HSE06 on r2SCAN geometries run on amorphous Ga-Zn oxide (Ga:Zn = 2:1), Ga atom (bonded to 4 O; 2.91 Å from the defect) at interstitial H (charge -1; as H on metal; nearest metals Ga at 1.6 Å, Zn at 1.8 Å, Ga at 2.9 Å, Ga at 3.2 Å and Zn at 3.2 Å) (remark: such values missed their lab check; a learned potential made the glass; usually not the lowest form at this charge) finished: ⁷¹Ga QCC (C_Q) = -15.6 MHz
LAK on r2SCAN geometries run on a-InGaZnO (In:Ga:Zn = 1:4:1), Ga atom (bonded to 4 O; 3.24 Å from the defect) at interstitial H (charge -1; as a hydroxyl; nearest metals Ga at 2.5 Å, In at 2.7 Å, In at 2.8 Å, In at 3.2 Å and Ga at 3.2 Å) (remark: such values missed their lab check; a learned potential made the glass; metals trap two of the electrons, and in HSE06 such forms are almost never as stable as charge +1) finished: ⁷¹Ga QCC (C_Q) = 22.2 MHz
LAK on r2SCAN geometries run on Ga₂O₃ in the amorphous state, Ga atom (bonded to 4 O; to 5 O without the defect; 2.63 Å from the defect) at an O vacancy holding one H (charge -1; as H on metal; the missing O was bonded to 3 Ga; nearest metals Ga at 1.4 Å, Ga at 1.5 Å, Ga at 2.6 Å, Ga at 2.8 Å and Ga at 3.4 Å) (remark: such values missed their lab check; a learned potential made the glass; the structure isn't a minimum in HSE06; metals trap two of the electrons) finished: ⁷¹Ga QCC (C_Q) = 46.8 MHz
r2SCAN with semicore states run on a-InGaO (In:Ga = 1:5), Ga atom (bonded to 4 O at 1.85 to 1.89 Å), pristine, quenched model 6 (remark: such values missed their lab check; a learned potential made the glass) finished: ⁷¹Ga QCC (C_Q) = 26.3 MHz